{"compound": "Bi2AuF12", "space_group": "P-1", "method": "r2SCAN+rVV10", "electrons per atom (filled shells, Bi 6s)": 1.0, "band centre from the valence band top (filled shells, Bi 6s) [eV]": -9.62, "electrons per atom (filled shells, Bi 6p)": 0.8, "band centre from the valence band top (filled shells, Bi 6p) [eV]": -4.98, "electrons per atom (filled shells, Au 5d)": 9.1, "band centre from the valence band top (filled shells, Au 5d) [eV]": -2.12}
{"compound": "ReRbH2Cl8", "space_group": "#2", "method": "r2SCAN+rVV10", "field gradient Vzz (Rb) [×10²¹ V/m²]": 4.22, "field gradient's asymmetry (Rb)": 0.85, "quadrupole coupling size (Rb) [MHz]": 13.6, "highest NQR line (Rb) [MHz]": 7.59, "field gradient Vzz (Re) [×10²¹ V/m²]": -17.6, "field gradient's asymmetry (Re)": 0.07}
{"compound": "CaRuSb", "space_group": "P4/nmm", "method": "DFT-r2SCAN", "reflectance (450 nm) [%]": 49, "reflectance (550 nm) [%]": 41, "reflectance (633 nm) [%]": 37, "reflectance (650 nm) [%]": 39}
{"compound": "C7HClKNO4", "space_group": "#14", "method": "r2SCAN+rVV10", "calculated least direct gap [eV]": 1.69}
{"compound": "AlZn6Ca12", "space_group": "#204", "method": "DFT-r2SCAN", "shear modulus [GPa]": 15.7, "Young's modulus [GPa]": 39.7, "Poisson ratio": 0.26, "density [g/cm³]": 2.63, "hydrostatic bulk modulus [GPa]": 27.7, "universal anisotropy index": 0.01}
{"compound": "In2SmKBr6", "space_group": "#146", "method": "r2SCAN+rVV10 shifted to the HSE06 gap", "remark": "4f levels left out", "onset of direct absorption at 1 per μm [eV]": 4.14, "calculated onset above band gap [eV]": 0.12, "onset of direct absorption at 10 per μm [eV]": 4.17, "direct absorption at 589 nm [per μm]": 0.00, "efficiency of an ideal solar cell 0.5 μm thick by direct absorption [%]": 0.0}
{"compound": "SnV2Ti", "space_group": "#131", "method": "DFT-r2SCAN", "colour CIELAB (L*)": 78, "colour CIELAB (a*)": -1, "colour CIELAB (b*)": 3, "colour CIELAB (C*)": 4}
{"compound": "Au3Sr5Ba", "space_group": "#10", "method": "DFT-r2SCAN", "states at the Fermi level per eV per atom of its element (Ba 5d)": 0.78, "states at the Fermi level per eV per atom of its element (Sr 4d)": 0.51, "states at the Fermi level per eV per atom of its element (Au 5d)": 0.019}
{"compound": "Ir3Co3Nb2", "space_group": "#6", "method": "DFT-r2SCAN", "states at the Fermi level per eV per atom of its element (Nb 4d)": 0.30, "states at the Fermi level per eV per atom of its element (Co 3d)": 0.53, "states at the Fermi level per eV per atom of its element (Ir 5d)": 0.36}
{"compound": "WRh6Sn", "space_group": "P4/mmm", "method": "DFT-r2SCAN", "reflectance (450 nm) [%]": 69, "reflectance (550 nm) [%]": 68, "reflectance (633 nm) [%]": 65, "reflectance (650 nm) [%]": 65}
{"compound": "SrZnPuO5", "space_group": "C2/c", "method": "r2SCAN+U", "volume [Å³/atom]": 15.2}
{"compound": "NH4NiGa2(PO4)3·2H2O", "space_group": "C2/c", "method": "r2SCAN+U", "gap slope with pressure [meV/GPa]": 39.8, "calculated gap slope with log volume [eV]": -3.11, "log moment slope with log volume": -0.02, "hydrostatic bulk modulus [GPa]": 78.1}